Computed values

Q: What does LAK on r2SCAN geometries give for a Ga atom (bonded to 5 O; 3.60 Å from the defect) at an O vacancy holding one H (charge -1; as H on metal; the missing O was bonded to 2 In and 2 Zn; nearest metals Zn at 1.6 Å, Zn at 2.2 Å, In at 2.3 Å, In at 2.6 Å and Zn at 3.1 Å) in amorphous InGaZnO4 (remark: such values missed their lab check; a learned potential made the glass; it may ionize in a larger cell; metals trap two of the electrons, and in HSE06 such forms are almost never as stable as charge +1; includes a lasting rearrangement of the glass)?
A: The nuclear quadrupole coupling constant C_Q of ⁷¹Ga is 14.2 MHz.